Simulation summary

Q: What does r2SCAN meta-GGA give for the (001) surface of In<sub>2</sub>VO<sub>5</sub> (Cmcm, orthorhombic) (t<sub>film</sub> = 15.4 Å)?
A: The mean NN distance is 1.934 Å, the distance between the top and bottom atomic planes of the slab is 13.68 Å and the shortest interatomic distance is 1.672 Å.

Task: estimate the r2SCAN meta-GGA result for the (100) surface of TiNb2 (I4/mmm) (11.4 Å film).
Answer: mean NN distance 2.761 Å, distance between the top and bottom atomic planes of the slab 9.618 Å and shortest interatomic distance 2.704 Å